DFT results

bare W(110) surface, surface W atom (bonded to H and 10 W; level with the adsorbate-free surface's top heavy atom) beside intact adsorbed SiMe3(NEt2), coverage 0.88 per nm² by RPBE ΔSCF on r²SCAN+rVV10 geometries (remark: its lab check passed, but had no case like this) → W 4f7/2 core-level binding energy (CLBE, Fermi-level reference, aligned to one measured peak) 31.16 eV, W 4f7/2 chemical shift referenced to the substrate's own W 4f7/2 line -0.23 eV